Simulation summary

Q: What does PET-OMAD-S (machine-learned potential) give for Ag3AuCd4Sb4 (space group #215) (remark: doubtful: the cell and its end members may not have kept one structure)?
A: The mixing enthalpy with respect to F-43m AuCdSb and F-43m AgCdSb is 3.009 meV/atom.